First-principles data

LaRhIrGa2 [P4/nmm, No. 129]
functional: r2SCAN meta-GGA
absorption of a small sphere in water (400 to 700 nm): 14 μm²/μm³
absorption of a small sphere in water (700 to 1350 nm): 5.1 μm²/μm³

Zr2Ir3Al9 [Cmcm, No. 63]
functional: r2SCAN meta-GGA
absorption of a small sphere in water (400 to 700 nm): 9.9 μm²/μm³
absorption of a small sphere in water (700 to 1350 nm): 2.8 μm²/μm³

Sr2Pt3Ge5 [Ibam, No. 72]
functional: r2SCAN meta-GGA
absorption of a small sphere in water (400 to 700 nm): 20 μm²/μm³
absorption of a small sphere in water (700 to 1350 nm): 5.6 μm²/μm³

CoNiZn2 [P4/mmm, No. 123]
functional: r2SCAN meta-GGA
absorption of a small sphere in water (400 to 700 nm): 22 μm²/μm³
absorption of a small sphere in water (700 to 1350 nm): 4.1 μm²/μm³